Computed values

c-CCCHCHCHCH/Pt(111) | r²SCAN+rVV10//rev-vdW-DF2 (remark: the same calculation in rev-vdW-DF2 missed its lab check) | formation energy relative to CH4(g) and H2(g) 6.85 eV
Zr on Al's site near the interface of amorphous ZrO2 on amorphous Al2O3, 1.0 Å into the amorphous Al2O3 from interface 1, at a site bonded to 5 O, Fermi level at the VBM of amorphous ZrO2, against hcp Zr and fcc Al | DFT (r2SCAN) (remark: one site in one model; not checked against measurements) | defect formation energy in charge state +1 -3.47 eV | defect formation energy in charge state 0 0.45 eV
CHOH adsorbed on Ru(0001) precovered with 2.9 PF3 per nm², 1.02 nm² cell | rev-vdW-DF2 (remark: this method missed its lab check on clean surfaces; an adsorbed state may be short-lived) | E_form (ref. CH4(g), H2O(g), H2(g)) 1.11 eV
interstitial C near the interface between nitrided SiO2 and the polar faces of 4H-SiC, 0.6 Å into the amorphous SiO2 from interface 2, the C face, (000-1), of 4H-SiC against nitrided SiO2, bonded to 1 N + 1 O + 1 Si at charge +2, bonded to 1 N + 1 O + 2 Si at charge -2, Fermi level at the VBM of 4H-SiC, against graphite | DFT (r2SCAN) (remark: one site in one model; not checked against measurements) | defect formation energy in charge state +2 3.78 eV
CH3C(CH)NC(CH2)NC(CH2)CH2 adsorbed on the Al/Cu-terminated (001) surface of η2-CuAl, indexed with b < c < a | rev-vdW-DF2 (remark: this method missed its lab check) | E_form (ref. CH4(g), NH3(g), H2(g)) 7.85 eV
O-vacancy defect near the Hf0.5Zr0.5O2(100) (orthorhombic)/Al2O3 (amorphous) interface, 0.7 Å into the amorphous Al2O3 from interface 1, at a site bonded to 2 Al + 1 Hf, Fermi level at the VBM of orthorhombic Hf0.5Zr0.5O2, against O2 molecules | hybrid DFT (HSE06) (remark: one site in one model; not checked against measurements) | defect formation energy in charge state +1 1.71 eV | defect formation energy in charge state 0 6.47 eV
CHCO adsorbed on Rh(100) | optB88-vdW//rev-vdW-DF2 (remark: the same calculation in rev-vdW-DF2 missed its lab check) | E_form (ref. CH4(g), H2O(g), H2(g)) 2.15 eV
CH2CCHC(CH2)O adsorbed on Al/Ru-terminated RuAl(110) | r²SCAN+rVV10//rev-vdW-DF2 (remark: the same calculation in rev-vdW-DF2 missed its lab check; the slab's lower magnetic state isn't used) | E_form (ref. CH4(g), H2O(g), H2(g)) 4.97 eV
CH3CNCH2* on NiSi(010) (Ni/Si termination, cell with b < a < c) | r²SCAN+rVV10//rev-vdW-DF2 (remark: the same calculation in rev-vdW-DF2 missed its lab check) | E_form (ref. CH4(g), NH3(g), H2(g)) 2.53 eV
AlH(iPr-amd) adsorbed on Al-terminated Ni2Al3(10-11), iPr-amd: N,N'-diisopropylacetamidinate | RPBE//rev-vdW-DF2 (remark: the same calculation in rev-vdW-DF2 missed its lab check) | formation energy w.r.t. Al(s) + CH4(g) + NH3(g) + H2(g) 7.59 eV
V_O near the HfO2/GaAs(001) interface (Ga-terminated GaAs), 5.7 Å into the amorphous HfO2 from interface 2, the lower cation-terminated (001) face of GaAs against HfO2, at a site bonded to 3 Hf, Fermi level at the VBM of GaAs, against O2 molecules | HISS (remark: one site in one model; not checked against measurements) | defect formation energy in charge state 0 6.93 eV
atomic H adsorbed on Si-terminated MnP-type RhSi(011) (axes b < a < c) precovered with 15.2 Si per nm², 1.58 nm² cell | optB88-vdW//rev-vdW-DF2 (remark: the same calculation in rev-vdW-DF2 missed its lab check on clean surfaces) | formation energy referenced to gas-phase H2 -0.45 eV | coverage-induced change in adsorption energy from the clean surface (positive if weaker) -0.14 eV
interstitial O in amorphous In-Ga oxide (In:Ga = 1:1), at a site where it rests at charge 0 as a peroxide ion, with O bonded to In at 2.26 Å, In at 2.31 Å, In at 2.41 Å, and O bonded to In at 2.16 Å, In at 2.30 Å, Fermi level at the conduction band minimum, against ½O2 | HSE06 (relaxed in HSE06) (remark: a learned potential made the glass; not checked against measurements, and a related check on crystals missed; one site in one model) | formation energy in charge state 0 1.05 eV | formation energy in charge state -2 -1.20 eV
CH3O(ads) on Br-precovered Mo(321) with an Br areal density of 6.3 × 10^14 cm⁻², A = 1.11 nm² | RPBE//rev-vdW-DF2 (remark: the same calculation in rev-vdW-DF2 missed its lab check on clean surfaces) | E_form (ref. CH4(g), H2O(g), H2(g)) 0.59 eV | coverage-induced change in adsorption energy from the clean surface (positive if weaker) 0.76 eV
vacant O site near the boundary between non-crystalline La2O3 and non-crystalline SiO2, layer: amorphous SiO2, distance from interface 1: 1.6 Å, bonded atoms: 2 Si, Fermi level: VBM of a-La2O3, reference: O2 molecules | HISS (remark: one site in one model; a nearby site is lower; a lower state of another sort isn't counted; not checked against measurements) | defect formation energy in charge state +1 4.78 eV
interstitial O near the interface of Al2O3 on cation-terminated In0.5Ga0.5As(001), 3.0 Å into the In0.5Ga0.5As from interface 2, the lower cation-terminated (001) face of In0.5Ga0.5As against Al2O3, bonded to 1 As + 1 Ga at charge 0, bonded to 2 Al + 1 Ga at charge -2, Fermi level at the VBM of In0.5Ga0.5As, against O2 molecules | DFT (r2SCAN) (remark: one site in one model; not checked against measurements) | defect formation energy in charge state 0 -1.49 eV
near-interface V_O, amorphous HfO2 on 1L WS2, HfO2 (amorphous), 3.0 Å in from interface 2, site with hafnium coordination 4, μe at the valence band top of WS2 (monolayer), energy referred to O2 molecules | HISS (remark: one site in one model; a nearby site is lower; a lower state of another sort isn't counted; a lower structure may be missing; not checked against measurements) | defect formation energy in charge state +2 1.78 eV
interstitial O near the interface of amorphous HfO2 on amorphous In2O3, 3.4 Å into the amorphous HfO2 from interface 2, bonded to 3 Hf + 1 O at charge 0, bonded to 3 Hf at charge -2, Fermi level at the VBM of amorphous In2O3, against O2 molecules | DFT (r2SCAN) (remark: one site in one model; its depth differs with its charge; not checked against measurements) | defect formation energy in charge state -2 4.05 eV
OH adsorbed on Si-terminated IrSi(011) (axes b < a < c) precovered with 5.1 OH per nm², 1.57 nm² cell | RPBE//rev-vdW-DF2 (remark: the same calculation in rev-vdW-DF2 missed its lab check on clean surfaces; the layer rearranges into a higher form than its reference, and a lower one may exist) | formation energy relative to H2O(g) and H2(g) 0.47 eV | coverage-induced change in adsorption energy from the clean surface (positive if weaker) 1.44 eV
V_Ga close to the coherent Al0.5Ga0.5N/GaN(0001) heterointerface, Al0.5Ga0.5N strained to GaN, 6.2 Å from interface 1 on the GaN side, GaN (0001) (Ga face) meets Al0.5Ga0.5N, 4 N bonded site, EF − E_VBM(GaN) = 0, elemental reference α-Ga | hybrid DFT (HSE06) (remark: one site in one model; the defect moves or rebonds away from this site; a hybrid's energy for a metal is a doubtful reference; not checked against measurements) | defect formation energy in charge state +4 5.07 eV | defect formation energy in charge state +3 5.25 eV | defect formation energy in charge state +2 6.17 eV
IrAl (space group Pm-3m), neutral Ir vacancy | RPBE on r²SCAN geometries (remark: not checked against measurements) | E_form vs. elemental bulk Ir 0.56 eV
SiH2N(CH3)2 on the mixed cobalt/silicon-terminated CoSi2 (110) surface | rev-vdW-DF2 (remark: this method missed its lab check) | formation energy relative to CH4(g), NH3(g), SiH4(g) and H2(g) 0.17 eV
O interstitial in amorphous In-Ga-O (In:Ga = 3:1), at a site where it rests at charge 0 as a peroxide ion, with O bonded to In at 2.16 Å, In at 2.25 Å, In at 2.45 Å, and O bonded to Ga at 2.01 Å, In at 2.10 Å, Fermi level at the conduction band minimum, against ½O2 | DD-PBE0 (remark: a learned potential made the glass; not checked against measurements, and a related check on crystals missed; one site in one model) | formation energy in charge state -2 -1.10 eV
CH2OH on EtCp-precovered Ir(111) (1.9 EtCp/nm²), A = 1.61 nm² | r²SCAN+rVV10//rev-vdW-DF2 (remark: the same calculation in rev-vdW-DF2 missed its lab check on clean surfaces) | E_form (ref. CH4(g), H2O(g), H2(g)) 0.92 eV
Si vacancy near the interface of coherently strained Ge on Si(001), 2.1 Å into the Si from interface 1, at a site bonded to 4 Si, Fermi level at the VBM of Ge, against Si | hybrid DFT (HSE06) (remark: one site in one model; the defect moves or rebonds away from this site; not checked against measurements) | defect formation energy in charge state -1 3.19 eV
adsorbed SiCl2CH3 on the Mo–Si-terminated t-MoSi2(110) surface (t = tetragonal) | r²SCAN+rVV10//rev-vdW-DF2 (remark: the same calculation in rev-vdW-DF2 missed its lab check) | formation energy relative to CH4(g), SiH4(g), HCl(g) and H2(g) -2.89 eV
(CH3)3CNH adsorbate on the aluminum-terminated (110) face of Al3Ta already covered by 17.2 additional aluminum atoms per square nanometer, A = 1.4 nm² | optB88-vdW//rev-vdW-DF2 (remark: the same calculation in rev-vdW-DF2 missed its lab check on clean surfaces) | E_form (ref. CH4(g), NH3(g), H2(g)) 1.09 eV | coverage-induced change in adsorption energy from the clean surface (positive if weaker) -0.06 eV
interstitial O near the interface of HfO2 on Si(001), 6.5 Å into the amorphous HfO2 from interface 1, the upper (001) face of Si against HfO2, bonded to 3 Hf + 1 O at charge 0, bonded to 3 Hf at charge -2, Fermi level at the VBM of Si, against O2 molecules | DFT (r2SCAN) (remark: one site in one model; not checked against measurements) | defect formation energy in charge state 0 1.06 eV
SiH3 adsorbed on Si-terminated Mo3Si(110) precovered with 4.4 Cl per nm², 1.35 nm² cell | r²SCAN+rVV10//rev-vdW-DF2 (remark: the same calculation in rev-vdW-DF2 missed its lab check on clean surfaces) | formation energy relative to SiH4(g) and H2(g) -1.52 eV | coverage-induced change in adsorption energy from the clean surface (positive if weaker) -0.20 eV
V_Ga near the interface of Si3N4 on the polar faces of Al0.25Ga0.75N, 3.2 Å into the Al0.25Ga0.75N from interface 1, the metal face, (0001), of Al0.25Ga0.75N against Si3N4, at a site bonded to 4 N, Fermi level at the VBM of Al0.25Ga0.75N, against α-Ga | hybrid DFT (HSE06) (remark: one site in one model; the defect moves or rebonds away from this site; a hybrid's energy for a metal is a doubtful reference; not checked against measurements) | defect formation energy in charge state +4 4.24 eV | defect formation energy in charge state +3 4.40 eV
Hf(CH3O)(MeCp)2(CH3)(NH3) adsorbed on Hf/N-terminated HfN(100) | rev-vdW-DF2 (remark: this method missed its lab check) | formation energy (reference states: Hf(s), CH4(g), H2O(g), NH3(g), H2(g)) 8.21 eV
surface-bound CH3N(CH3)CH2CHN(CH3)CH3 on aluminum-terminated NiAl(100) | RPBE//rev-vdW-DF2 (remark: the same calculation in rev-vdW-DF2 missed its lab check) | E_form (ref. CH4(g), NH3(g), H2(g)) 6.90 eV